DFT results

crystal, space group, method, result
Al1 As3 Cd1 Si1, P31, r2SCAN, atomic volume 24 Å³/atom
Al5 La1 Mg7, Imm2, r2SCAN, "hyperbolic bandwidth 0.00 eV; C*ab 1; CIE L* 90; a* (+ red, − green) 0.00; color coordinate b* 1; minimum principal-axis plasma energy ħω_p,min 4.01 eV"
Cr2P2O7, C2/c, PBEsol+U, ε∞ 3.22; frequency of the lowest-lying optical mode 89 cm-1; frequency of the highest optical mode at the Γ point (LO–TO splitting included) 1264 cm-1; 1/ε∞ − 1/ε_0 0.158
In2 Sb1 Te1, P4/mmm, r2SCAN, bulk modulus 52 GPa
CsW2O6, Fd-3m, r2SCAN, magnetic moment per atom 0.1 Bohr magnetons per atom
Ca3MgAl6O12, R3m, r2SCAN, shear modulus μ 32 GPa; elastic modulus (E) 81 GPa
BaGa2O4 (barium gallate), P-31m, "r2SCANh, of the electrons alone, at long wavelengths", Δn 0.037; index of refraction (n) 1.768
Li2 O24 Pd1 Sc4 Si8, P-1, r2SCAN, atomic volume 12 Å³/atom